Computed values

crystal  space group  system  theory  remark  result
Rb$_2$Te$_5$(110)  C2/m, #12  slab thickness = 20.2 Å  sX-LDA  -  calculated bandgap 0.94 eV
ScZrPSe  R3m, #160  -  PET-OMat-S (machine-learned potential)  -  lowest zone-centre optic mode frequency (negative when imaginary) 148.8 cm^-1
CaPtP  P6$_3$/mmc, #194  -  SevenNet-l3i5 (machine-learned potential)  -  elastic constant C$_{44}$ 23.10 GPa; isotropic Poisson ratio (VRH) 0.401; longitudinal sound speed in the polycrystalline material 4.121 km/s; shear sound speed (polycrystalline) 1.672 km/s; Debye temperature Θ$_D$ from the average sound velocity 206.6 K
In$_8$Te$_2$Se$_3$S$_3$  -  atomically thin sheet  DFT-r2SCAN  doubtful  EA 4.15 eV
La$_2$PbTiO$_6$  R3, #146  point defect Bi$_{Pb}$, sublattice concentration 1/4  PBEsol+U  -  total magnetization of the cell 1 μB; largest local spin magnetic moment μ$_{spin}$ 0.486 μB
Mg$_3$Ir$_2$Cu  Cmmm, #65  -  DFT-r2SCAN  -  DOS near E$_F$ (about ±0.2 eV) 0.225 states/eV per atom
BaMgAsH  P4/nmm  (101) surface, 11.9 Å film  DFT-r2SCAN  -  E$_{vac}$ − E$_{VBM}$ 4.78 eV
Ti$_2$MoCu  P4/mmm, #123  point defect Mg$_{Ti}$, sublattice concentration 1/16  r2SCAN+rVV10  -  DOS near E$_F$ (about ±0.4 eV) 0.903 states/eV per atom
M-type GdTaO4  C2/c  Eu substituting for Gd, 1 in 4  PBEsol+U+SOC  doubtful  total magnetization of the cell 26.82 μB; largest local spin magnetic moment μ$_{spin}$ 6.807 μB; largest orbital moment magnitude on any atom 1.507 μB
CoAsO$_4$  Pnc2, #30  -  DFT-HSE06  -  calculated width of the largest electronic gap close to E$_F$ 3.300 eV; calculated HOMO-LUMO energy gap ΔE$_{HL}$ 3.300 eV
ordered PbS$_{0.25}$Se$_{0.75}$  Imm2, #44  neutral point defect Pb$_{Se}$ (site 2 of 2), 32 atoms/cell  DFT-PBEsol  doubtful  total magnetization of the cell 0.254 μB; largest local spin magnetic moment μ$_{spin}$ 0.045 μB
LaPdGaAl$_2$  Imm2, #44  -  DFT-PBEsol  -  mean atomic volume 19.8 Å^3/atom
Pd$_2$Ni$_2$Zn$_3$(10$\bar{1}$1)  R$\bar{3}$m, #166  slab thickness = 10.5 Å  DFT-PBEsol  -  DOS near E$_F$ (about ±0.2 eV) 0.510 states/eV per atom
Ca$_3$InN$_3$  P6$_3$/m, #176  neutral point defect H$_{i}$, 28 atoms per supercell, pure elements as reference  DFT-HSE06  doubtful: it includes the strain energy of another functional's geometry  energy of formation -0.38 eV
Hf$_2$W$_2$C$_3$Si  P6$_3$/mmc, #194  -  LAK  -  DOS near E$_F$ (about ±0.4 eV) 0.331 states/eV per atom
TaCo$_2$Ni  P4/mmm, #123  -  DFT-r2SCAN  -  DOS near E$_F$ (about ±0.4 eV) 0.367 states/eV per atom; near-E$_F$ spin polarization -67.50 %; largest local spin magnetic moment μ$_{spin}$ 0.621 μB